NaTlTa<sub>2</sub>O<sub>7</sub> (Imma, orthorhombic) | r²SCAN | r2SCAN electronic dielectric constant: 5.12
WTeF<sub>4</sub> (I4mm, tetragonal) | r²SCAN | r2SCAN electronic dielectric constant: 3.16
Li<sub>4</sub>Bi<sub>3</sub>SbSe<sub>8</sub> (P3m1, trigonal) | r²SCAN | r2SCAN electronic dielectric constant: 9.22
HgZnO2 (R-3m) | r²SCAN | r2SCAN electronic dielectric constant: 6.24
Cs<sub>2</sub>CaMgCl<sub>6</sub> (Fm-3m, cubic) | r²SCAN | r2SCAN electronic dielectric constant: 2.78
NbO(AsO<sub>4</sub>) (P2<sub>1</sub>/c, monoclinic) | r²SCAN | r2SCAN electronic dielectric constant: 4.00
chalcopyrite BeCN<sub>2</sub> | r²SCAN | r2SCAN electronic dielectric constant: 4.60
ScInSe<sub>3</sub> (Cmc2<sub>1</sub>, orthorhombic) | r²SCAN | r2SCAN electronic dielectric constant: 7.32
ordered AlSe<sub>0.5</sub>S<sub>0.5</sub> (R3m, rhombohedral) | r²SCAN | r2SCAN electronic dielectric constant: 5.34
Li<sub>2</sub>HfGeO<sub>5</sub> (P4/nmm, tetragonal) | r²SCAN | r2SCAN electronic dielectric constant: 3.39
LiTlZn<sub>2</sub>O<sub>4</sub> (Pmn2<sub>1</sub>, orthorhombic) | r²SCAN | r2SCAN electronic dielectric constant: 5.27
Li<sub>2</sub>Al<sub>2</sub>GeTe<sub>6</sub> (C2, monoclinic) | r²SCAN | r2SCAN electronic dielectric constant: 7.25